Computed values

Ga7P3Bi3Sb in R3m, rhombohedral by r2SCAN meta-GGA -> ρ 6.009 g/cm³, mean nearest-neighbor separation 2.503 Å, a-axis lattice constant 4.193 Å, c-axis length 72.38 Å, Bi-site bond length averaged over the 4 nearest neighbours 2.670 Å
InGeS in P4/nmm, tetragonal by GGA-PBEsol -> ρ 5.898 g/cm³, mean nearest-neighbor separation 2.678 Å, a-axis lattice constant 3.725 Å, c-axis length 8.909 Å, In-site bond length averaged over the 9 nearest neighbours 2.991 Å